Computed values

crystal; space group; case; theory; E_form [eV]
ordered Sn0.375Si0.125Ge0.5; P3m1, trigonal; neutral Ge_Si, 32-atom cell, from the pure elements; PET-OMAD-S (machine-learned potential); -0.16